First-principles data

| Crystal | Space group | System | Method | Remark | Result |
|---|---|---|---|---|---|
| ordered FeAsSb0.25P0.75 | Cm | - | MS0 | - | energy of mixing from FeAsP and FeAsSb in the P2/m structure -2.863 meV/atom |
| L12 Pt3Ag | - | silicon replacing silver, site fraction 1/8 | r2SCAN+SOC | - | substitution energy -1.15 eV |
| (11-20)-oriented ZnHfN2 surface | P3m1 | slab thickness = 8.1 Å | HSE12 | - | calculated band gap 3.36 eV |
| TaNiGa | P-62m | (10-10) surface, 10.9 Å film | PBEsol | - | work function 4.34 eV |
| ordered Ge0.125Si0.875 | Pmma | neutral silicon vacancy (site 5 of 5), calculated in a cell of 32 atoms | r2SCAN | - | calculated gap between filled and empty levels 0.000 eV |
| CaAgGa4 | C2/m | - | r2SCAN | - | volume 19.7 Å³/atom |
| VWMo2Si8 | Cmm2 | - | LDA | doubtful: it includes the strain energy of another functional's geometry | formation energy -0.52 eV/atom |
| Y3Mn3S8 | R-3m | neutral Y vacancy, 28-atom cell, from the pure elements | HSE06 | not the ground state; doubtful: it includes the strain energy of another functional's geometry | formation energy 9.52 eV |
| ScIrCoIn | F-43m | neutral scandium-on-indium antisite defect, pure-element reservoirs, 32-atom supercell | PBEsol | - | formation energy -0.97 eV |
| VCr3Fe5 | Imm2 | - | r2SCAN | doubtful | formation energy 0.18 eV/atom |
| CoCuSn2 | P-6m2 | (11-20) surface, 6.0 Å film | HSE06 | - | net magnetic moment 0.40 μB/atom |
| Ni6Cu2SnPb11 | Pm | - | PBEsol | - | density of states within about 0.4 eV of the Fermi level 0.512 states/eV per atom |